Computed values

Q: What does PBE give for a neutral Cs_{Rb} center in CsRbNaScF₆ (F4̄3m) (supercell of 40 atoms)?
A: The computed largest spacing between adjacent energy levels near the Fermi level is 7.130 eV and the computed highest occupied to lowest unoccupied eigenvalue gap is 7.130 eV.